{"compound": "MnMgOS", "space_group": "Cm, monoclinic", "method": "GGA-PBE", "avg. 1NN shell distance (Mg site) [Å]": 1.936}